Formula, Case, Functional, Remark, Quadrupole coupling C_Q of ⁷¹Ga [MHz], Field-gradient asymmetry η
amorphous-phase InGaZnO4, "Ga atom (bonded to 5 O; 2.56 Å from the defect) at interstitial H (charge +1; as a hydroxyl; nearest metals Ga at 2.6 Å, In at 2.6 Å, Zn at 2.6 Å, Zn at 2.9 Å and Ga at 3.2 Å)", DFT-r2SCAN, such values missed their lab check; a learned potential made the glass; includes a lasting rearrangement of the glass, -15.5, 0.81